Simulation summary

PBE predicts that a neutral S-on-Se antisite in PdSeS (Pca21) (24-atom cell, from the pure elements) (remark: doubtful: it includes the strain energy of another functional's geometry) has a formation enthalpy of -0.24 eV. rev-vdW-DF2 gives a neutral vacancy on the Sn sublattice (V_Sn) (next to 1 Ge and 3 Sn) in Sn2GeSi (P3m1) (32-atom simulation cell, with respect to the elemental phases) a formation enthalpy of 0.54 eV. WC predicts that a neutral vacancy on the K sublattice (V_K) in potassium hexafluoroplatinate (K2PtF6) (P-3) (27-atom simulation cell, with respect to the elemental phases) (remark: doubtful: it includes the strain energy of another functional's geometry) has a formation enthalpy of 5.79 eV. r²SCAN gives a neutral S antisite on the Ge site (S_Ge) in SnGeS3Se (C2/m) (24-atom simulation cell, with respect to the elemental phases) (remark: doubtful: it includes the strain energy of another functional's geometry) a formation enthalpy of 2.14 eV. PBE predicts that a neutral Cu interstitial in GeSi2O6 (C2) (36-atom cell, from the pure elements) (remark: doubtful: the cell isn't fully relaxed) has a formation enthalpy of 3.17 eV. LDA predicts that a neutral Te antisite on the Mo site (Te_Mo) in WMoTe4 (P-6m2) (24-atom simulation cell, with respect to the elemental phases) (remark: doubtful: it includes the strain energy of another functional's geometry) has a formation enthalpy of 2.52 eV. rSCAN gives a neutral vacancy on the Pt sublattice (V_Pt) in PtCuNi (F-43m) (24-atom simulation cell, with respect to the elemental phases) (remark: doubtful: it includes the strain energy of another functional's geometry) a formation enthalpy of -0.52 eV. PBEsol predicts that a neutral vacancy on the Ni sublattice (V_Ni) in rock salt nickel monoxide (32-atom host supercell, O-rich regime) has a formation enthalpy of -2.66 eV.